Simulation summary

Task: estimate the rigid-ion Morse (force field) result for Mg2Zn3O5 (space group I-4m2).
Answer: K0 138 GPa

Q: What does PET-OMat-S (machine-learned potential) give for Ni3AgMg4 (space group Cmmm)?
A: The K0 is 83 GPa.

Q: What does PBE give for BaCd2P2 (space group P-3m1)?
A: The K0 is 51 GPa.

Task: estimate the EAM (force field) result for FeCo2PdNi4 (space group P-4m2).
Answer: K0 161 GPa

Q: What does MACE-MPA-0 (machine-learned potential) give for Mg4As2S (space group P4/mmm)?
A: The K0 is 52 GPa.

Task: estimate the PET-OMat-S (machine-learned potential) result for TaNbC2 (space group P-6).
Answer: K0 246 GPa

Q: What does PBEsol give for Sn6S5Se (space group P-3m1)?
A: The K0 is 61 GPa.

Q: What does GFN1-xTB (tight binding) give for Al2PAs (space group P3m1) (at the lattice parameters of Ga2PAs)?
A: The K0 is 45 GPa.

Q: What does SevenNet-l3i5 (machine-learned potential) give for Mg3Zn4O7 (space group R3m) (R3m configuration, 29% heteroatomic pairs)?
A: The K0 is 124 GPa.

Task: estimate the PET-OMat-S (machine-learned potential) result for Ta2NbN3 (space group Pmm2).
Answer: K0 300 GPa

Task: estimate the PET-OMAD-S+D3(BJ) (machine-learned potential) result for In2AsSb (space group P-4m2).
Answer: K0 53 GPa

Q: What does PBE give for CuAu-ordered AlGaAs2 (space group P-4m2)?
A: The K0 is 64 GPa.